AuLa$_{2}$ (P-3m1), on the lattice of La2Ir / PET-OMat-S (machine-learned potential) (remark: without LO-TO splitting) / ω$_{max}$(Γ) 120 cm-1
GaAlZnSe$_{2}$STe (P1) / GGA-PBEsol (remark: without LO-TO splitting) / ω$_{max}$(Γ) 399 cm-1